[MS1] orthorhombic Mg₂ZnO₃(010) in Ama2, t_film = 7.9 Å: theoretical energy band gap = 2.73 eV
[r2SCAN] orthorhombic Ta₃Co₅ in Cmmm: mean density of states in a window of roughly ±0.4 eV centred on EF = 0.871 states/eV per atom
[mBEEF] Zr3TaSe8 in R-3m (remark: doubtful: it includes the strain energy of another functional's geometry): formation energy from the elements = -1.22 eV/atom
[LDA] Al6PAs5 in C2: hole effective mass (harmonic mean over directions) = 0.244 mₑ
[r²SCAN+D3(BJ)] trigonal Sn₂TeS₆ in P3̄1m: lattice constant a = 6.426 Å, c = 5.971 Å
[HSEsol] CsBi₂F₇, thin (100)-oriented layer, about 7 Å thick, orientation given in the ordered crystal's axes, with chlorine in place of the outermost fluorine: theoretical direct gap Eg,dir = 4.614 eV
[LDA] tetragonal YB₄ (yttrium tetraboride) in P4/mbm, S at the B position (site 2 of 3), doped with 6.25% sulfur: mean density of states in a window of roughly ±0.4 eV centred on EF = 0.167 states/eV per atom
[PBEsol] trigonal Zr₂Pd₄ZnAl in P3̄m1: mean density of states in a window of roughly ±0.2 eV centred on EF = 0.640 states/eV per atom, Hill shear modulus = 49.63 GPa, Hill-averaged Young's modulus = 134.9 GPa, elastic stiffness c11 = 234.1 GPa, elastic stiffness c12 = 135.5 GPa, elastic stiffness c13 = 110.3 GPa